orthorhombic CaVO3 by DFT-PBEsol => density of states N(E) averaged over approximately EF ± 0.4 eV 0.391 states/eV per atom
NbCo2Pt (P4/mmm), point defect Nb_Pt (q = 0), 32-atom supercell, elemental reference states by MACE-MPA-0 (machine-learned potential) => formation energy 1.5 eV
BaCoSi (P4/nmm), (100) facet, 7.8 Å thick film by r2SCAN+rVV10 => calculated E_gap 0.0 eV
CdSnGe2O6 (C2/c) by DFT-PBEsol (remark: without LO-TO splitting) => top zone-centre optical mode 779 cm^-1
SrYAgSe3 (Cmcm), point defect S_Se (5-fold site), 1 of 18 replaced by r2SCAN-L (remark: doubtful: it includes the strain energy of another functional's geometry) => substitutional energy -0.2 eV
YCuBi2 (P4/nmm) by mBEEF (remark: doubtful) => density of states N(E) averaged over approximately EF ± 0.2 eV 0.326 states/eV per atom
Nb5Se4 (I4/m) by DFT-PBEsol => a-axis lattice constant 9.857 Å, c-axis lattice parameter 3.403 Å; vs expt.: a = 9.871, c = 3.453 Å (Ti5Te4 type)
Ga4GeSb2Se (I-42m), point defect S_Sb, 1 of 10 replaced by BLYP (remark: doubtful: it includes the strain energy of another functional's geometry) => substitutional energy -0.8 eV
Sc3Te4 (Pbam), point defect Va_Sc (q = 0) (site 2 of 2), Sc-rich environment, 28 atoms per supercell by DFT-PBEsol => formation energy 2.5 eV
Hf2Nb2TiC5 (R-3m) by PET-OMAD-S (machine-learned potential) => bulk elastic modulus 251 GPa
TiCr2Te2S4 (Cm) by PET-OMat-S (machine-learned potential) (remark: doubtful: it includes the strain energy of another functional's geometry) => mixing enthalpy with respect to C2/m TiCr2Te6 and C2/m TiCr2S6 -40.11 meV/atom
Ba4PdCuZn2 (P-6m2), (11-20) facet, 11.2 Å thick film by DFT-PBEsol => workfunction 2.6 eV
Ti2RhPtCu2Al2 (P-4m2), point defect Ga_Pt, 1 of 4 replaced by DFT-PBEsol => density of states N(E) averaged over approximately EF ± 0.4 eV 0.510 states/eV per atom
Ti4CoNi (Cmmm) by DFT (r2SCAN) (remark: doubtful: a missing or small moment may come from starting with too little spin, or none) => volume 14 Å^3/atom
La4AuAg2In (R-3m), point defect Cd_In, 1 of 4 replaced by DFT (r2SCAN) => density of states N(E) averaged over approximately EF ± 0.4 eV 0.880 states/eV per atom
TaRuB (Pmma), point defect Va_Ta (q = 0) (11-fold site), 36-atom supercell, elemental reference states by MACE-MPA-0 (machine-learned potential) => formation energy 3.8 eV
Nb3WS8 (Cm), point defect Va_S (q = 0) (site 7 of 8), 36-atom supercell, elemental reference states by r2SCAN+rVV10 (remark: doubtful: it includes the strain energy of another functional's geometry) => formation energy 2.5 eV
LaY4Al2, (11-20) film, about 8 Å thick (on the ordered crystal's own axes), with In for the outermost Al by DFT (LDA) => workfunction 3.6 eV
AuF2 (Cmce) by HSE06+D3(BJ) => density of states N(E) averaged over approximately EF ± 0.4 eV 0.258 states/eV per atom
GeBi2Se4 (R3m), two-dimensional crystal, 1 monolayer by GW (G0W0 from r2SCAN) => calculated Eg^dir 0.984 eV
Ru2Ni2Cu3 (R3m), (11-20) facet, 5.1 Å thick film by DFT-PBEsol => surface energy per unit area 2.5 J m⁻²
Pd2Ga2Al (P-3m1) by hybrid DFT (HSE06) => density of states N(E) averaged over approximately EF ± 0.2 eV 0.203 states/eV per atom
CsTl4I5 (Immm) by PET-OMat-S (machine-learned potential) => Hill shear modulus 4.91 GPa, VRH-averaged elastic modulus E 12.92 GPa, Poisson's ratio (Hill) 0.315, speed of sound (longitudinal, polycrystalline) 1.825 km s⁻¹, isotropic aggregate VS 0.948 km s⁻¹, elastic-constant Debye temperature TD 86.82 K
TiCu2 (P6/mmm), (10-10) surface, 7.3 Å film by DFT (r2SCAN) => density of states N(E) averaged over approximately EF ± 0.2 eV 0.957 states/eV per atom